Formula & Space group & System & Functional & Remark & Result \\
\hline
TiPt3Si6 & P3m1, #156 & - & DFT (PBEsol) & - & volume per atom 15.9 A^3/atom \\
Ag2In2SeTe3 & C2, #5 & - & MACE-MPA-0 (machine-learned potential) & - & volume per atom 33.5 A^3/atom \\
Ti6ZnSn & Pm-3, #200 & neutral zinc vacancy (V_{Zn}), 32-atom supercell, referenced to the pure elements & r2SCAN meta-GGA & - & E_form 3.56 eV \\
PtSSe & C2/m, #12 & - & rVV10 & - & volume per atom 20.6 A^3/atom \\
HfTiSe2Te2 & P-3m1 & neutral Se-on-Te antisite, 54-atom cell, from the pure elements & HSE06+D3(BJ) & doubtful: it includes the strain energy of another functional's geometry & E_form -0.75 eV \\
AuCuGa2O4 & P-6m2, #187 & (11-20)-oriented surface, 4.5 Å thick & HSE06 hybrid DFT & - & ionization energy 5.26 eV \\
CoPS & Pca21, #29 & (100)-oriented surface, 10.7 Å thick & HSE06 hybrid DFT & doubtful: it includes the strain energy of another functional's geometry & surface energy γ 1.42 J/m² \\
Mg4Ag3 & I4/mmm, #139 & (100)-oriented surface, 6.6 Å thick & HSE06 hybrid DFT & - & average DOS within approximately ±0.2 eV of the Fermi level 0.231 states/eV per atom \\
ScTlGeCl6 & - & (11-20) thin film, film thickness ~10 Å, plane indexed on the ordered lattice, Br replacing the outermost Cl atoms & r2SCAN meta-GGA & - & ionization energy 6.93 eV \\
In4GaN5 & R3m, #160 & neutral nitrogen vacancy (V_{N}) (site 3 of 5), calculated in a cell of 30 atoms & HSE06 hybrid DFT & doubtful & highest spin moment of any atom 0.061 μB \\
Y5ScAl4 & P4/mmm, #123 & - & DFT-LDA & - & average DOS within approximately ±0.4 eV of the Fermi level 0.775 states/eV per atom \\
MgHg3Te4 & I-42m, #121 & antimony replacing tellurium (Sb_{Te}), 1 out of 16 & r2SCAN meta-GGA & - & unit-cell edge length a 6.508 Å; c lattice constant 13.20 Å; ⟨d⟩ from the doped site to its 4 NNs 2.749 Å; change in average atomic volume -0.295 % \\